DFT results

BN, Ti_i diffusion, hexagonal, +2 charge state, unpaired electrons: 2 / RPA+ on r2SCAN's orbitals (remark: this method missed its lab check) / migration energy within the (0 0 1) plane: 0.85 eV
GeO2 [P3121, #152], Cl_i diffusion, α-quartz, +1 charge state / r²SCAN / migration barrier Em in the [0 0 1] direction: 0.95 eV / upper bound on the 3D migration barrier: 1.44 eV
GaN, V_Ga-mediated Ca_Ga diffusion, -4 charge state / r²SCAN (remark: The guest and the vacancy have formal charges of one sign, so they may repel, and be kept together only by the definition) / migration barrier within the (0 0 1) plane: 2.23 eV / highest saddle-point energy for solute jumps: 0.61 eV / upper bound on the 3D migration barrier: 2.57 eV
GaP, W_i diffusion, neutral / RPA+ on r2SCAN's orbitals (remark: If the spin changes on the way, to 2 unpaired electrons, the barrier in r2SCAN in the smaller cell could be as low as 2.00 eV; If the spin changes on the way, to 4 unpaired electrons, the barrier in r2SCAN could be as low as 1.76 eV; If the spin changes on the way, to 4 unpaired electrons, the barrier in HSE06 could be as low as 1.84 eV) / migration energy barrier for 3D percolation: 2.38 eV
Y2O3, Ar migration by the interstitial mechanism, bixbyite, charge 0 / RPA+ on HSE06's orbitals (remark: this method missed its lab check) / migration energy barrier for 3D percolation: 1.88 eV
HfSiO4, F_i diffusion, zircon-type, +1 charge state / RPA+ on r2SCAN's orbitals (remark: this method missed its lab check) / activation energy for migration along [1 0 0]: 1.89 eV
HfO2, Cu_i diffusion, monoclinic, +2 charge state, unpaired electrons: 1 / RPA+ on r2SCAN's orbitals (remark: this method missed its lab check) / migration energy barrier for 3D percolation: 3.28 eV
TiO2, V_Ti-mediated Ta_Ti diffusion, rutile, -3 charge state / r²SCAN (remark: this method missed its lab check) / activation energy for migration along [0 0 1]: 2.09 eV
Si, In migration by the interstitial mechanism, diamond-cubic, charge +1 / r²SCAN / migration energy barrier for 3D percolation: 1.03 eV
Sc2SbAs [P63/mmc, #194], migration of the arsenic vacancy, path: the easiest / r2SCAN on a learned potential's paths / migration energy barrier: 3.36 eV
V6C5 [P3112, #151], migration of the vanadium vacancy, path: the easiest / r2SCAN on a learned potential's paths / migration energy barrier: 4.38 eV
Sr2PdZrO6 [P21/c, #14], migration of the oxygen vacancy, ion charge: -2, path: the easiest / HSE06 on a learned potential's paths / migration energy barrier: 0.98 eV
ZnTe [F-43m], Pd migration by the interstitial mechanism, zinc-blende, charge 0 / r²SCAN / migration energy (Em) for three-dimensional transport: 0.25 eV
Al2O3 [C2/m, #12], V_O-mediated Cl_O diffusion, θ-phase, +1 charge state / r²SCAN (remark: At the highest saddle the closed shell isn't the lowest electronic state) / migration barrier Em in the [0 1 0] direction: 4.58 eV / highest saddle-point energy for solute jumps: 3.59 eV / Em in the (0 0 1) plane (upper bound): 5.32 eV / upper bound on the 3D migration barrier: 5.49 eV
Si3N4, Sn_i diffusion, β-phase, +2 charge state / CCSD(T) embedded in RPA+ (remark: this method missed its lab check) / activation energy for migration along [0 0 1]: 0.09 eV
SiC, Cl_i diffusion, 3C, +1 charge state / r²SCAN (remark: this method missed its lab check) / migration energy barrier for 3D percolation: 1.62 eV